Computed values

ordered BeSn₀.₅Si₀.₅P₂ (No. 82), mobile electrons by HSE06 + spin-orbit coupling -> highest power factor over relaxation time (300 K) 10 ×10¹⁰ W/(m K² s), highest power factor over relaxation time (600 K) 31 ×10¹⁰ W/(m K² s), highest power factor over relaxation time (900 K) 60 ×10¹⁰ W/(m K² s)
Si2ON2 (Cmc21), electrons by HSE06 + spin-orbit coupling -> highest power factor over relaxation time (300 K) 2.8 ×10¹⁰ W/(m K² s), highest power factor over relaxation time (600 K) 7.8 ×10¹⁰ W/(m K² s), highest power factor over relaxation time (900 K) 14 ×10¹⁰ W/(m K² s)